Calculated properties

Mo substituting for Al at the Σ5 (310)[001] symmetric tilt grain boundary in RhAl with the CsCl structure, lowest-energy site, one solute atom per 0.84 nm² by r²SCAN -> d_min(Mo-Rh) at the Mo solute 2.69 angstrom, d_min(Mo-Al) at the Mo solute 2.81 angstrom, Hirshfeld-projected local moment on the Mo impurity atom 0.00 μ_B, site volume of the Mo solute from Voronoi tessellation 15.8 Å^3